Computed values

Within HSE06, a neutral Nb-on-Ta antisite (next to 8 Ta) in Ta8Nb in I4/mmm (27-atom cell) is found to have a DOS within ~0.4 eV of E$_{F}$ of 1.107 states/eV per atom.
Within PBEsol, a neutral Mn vacancy (site 1 of 4) in Hf$_{3}$NbMn$_{8}$ in R3m, #160 (36-site supercell) is found to have a DOS within ~0.4 eV of E$_{F}$ of 1.264 states/eV per atom, a spin polarization near the Fermi level of 16.78 %, a cell spin magnetic moment of 11.5 Bohr magnetons and a maximum local spin moment of 0.809 Bohr magnetons.
Within optB88-vdW, a neutral S vacancy (site 4 of 6) in TaW2S6 in Cm (27-atom cell) is found to have a DOS within ~0.4 eV of E$_{F}$ of 0.369 states/eV per atom.
Within BEEF-vdW, Sb substituting for P (6-fold site) in MgV6P4 in P-6m2 (1 in 12) is found to have a DOS within ~0.4 eV of E$_{F}$ of 0.843 states/eV per atom.
Within HSE06, SnGe$_{11}$ in R3, #146 is found to have a DOS within ~0.4 eV of E$_{F}$ of 0.018 states/eV per atom.
A neutral La vacancy in La$_{2}$Rh$_{4}$Ge$_{3}$Si in P$\bar{4}$m2, #115 (30-site supercell) was studied in HSE06, where its DOS within ~0.4 eV of E$_{F}$ equals 0.444 states/eV per atom.
Sc replacing Ta (site 3 of 3) in Ta$_{5}$W$_{3}$ in P4/mmm, #123 (1 in every 20 substituted) was studied in PBEsol, where its DOS within ~0.4 eV of E$_{F}$ equals 0.951 states/eV per atom.
Within BEEF-vdW, NiAs-type PtSn is found to have a DOS within ~0.4 eV of E$_{F}$ of 0.348 states/eV per atom.
Ti$_{4}$MnTe$_{4}$ in I4/m, #87 was studied in r2SCAN, where its DOS within ~0.4 eV of E$_{F}$ equals 0.708 states/eV per atom, its spin polarization near the Fermi level equals -3.61 % and its maximum local spin moment equals 3.063 Bohr magnetons.
Sn replacing Fe (12-fold site) in ε-Fe$_{5}$Al$_{8}$ (1 in every 10 substituted) was studied in r2SCAN, where its DOS within ~0.4 eV of E$_{F}$ equals 0.394 states/eV per atom, its spin polarization near the Fermi level equals -30.91 %, its cell spin magnetic moment equals 14.12 Bohr magnetons and its maximum local spin moment equals 2.091 Bohr magnetons.
Within LDA, Br replacing Se (next to 3 Ta) in a sheet of VTaCSe$_{2}$ (Br doping level: 12.5%) is found to have a DOS within ~0.4 eV of E$_{F}$ of 0.309 states/eV per atom.
Ti replacing vanadium (site 4 of 7) in V$_{15}$W in Cmmm, #65 (Ti doping level: 3.33%) was studied in BEEF-vdW, where its DOS within ~0.4 eV of E$_{F}$ equals 1.651 states/eV per atom.